formula & case & method & remark & log10 of the uptake rate on Mo(110) over that on hydroxylated SiC at 250 °C & log10 of the uptake rate on Mo(110) over that on hydroxylated SiC at 400 °C & log10 of the uptake rate on Mo(110) over that on hydroxylated SiC at 550 °C \\
\hline
bare Mo(110) versus 4H-SiC(0001), with one OH on each top Si atom & initial uptake of MoO2Cl2 after the inhibitor aniline (100 Pa; a layer with a one-molecule gap in each cell wherever it stays), precursor at 10 Pa & transition-state theory on rev-vdW-DF2//r²SCAN+rVV10 (no better than guessing on published processes) & this method missed its lab check on sticking probabilities; first steps on ideal surfaces, not a film's selectivity; this approach missed its lab check on selectivity; uptake on Mo(110) may be too high; uptake on hydroxylated SiC is rough & 9.8 & 9.0 & 8.4 \\